Task: estimate the transition-state theory on PBEsol with r2SCAN+rVV10's prefactor result for an isolated Mo adatom on Cu(110) under 3% biaxial tensile strain (remark: not checked against measurements; the adatom is metastable, as it's lower once it enters or rearranges the surface; the prefactor is assumed, and may be tenfold off).
Answer: k$_{ex}$ per path, adatom ↔ surface atom (T = 25 °C) 1.3e+09 s⁻¹, k$_{ex}$ per path, adatom ↔ surface atom (T = 100 °C) 5.3e+09 s⁻¹, k$_{ex}$ per path, adatom ↔ surface atom (T = 250 °C) 2.7e+10 s⁻¹ and k$_{ex}$ per path, adatom ↔ surface atom (T = 400 °C) 6.5e+10 s⁻¹